Simulation summary

## LaCuOSe(102) [P4/nmm]/SrTiO₃(100) [Pm3̄m] heterointerface
r2SCAN+rVV10 with HSE06 band edges results
band offset VBM(film) − VBM(substrate): 2.18 eV
band offset CBM(film) − CBM(substrate): 1.47 eV